Simulation summary

Calculations on cubic OsTaLiSi (space group F-43m) with PET-OMat-S (machine-learned potential) yield an enthalpy of formation of -0.48 eV per atom.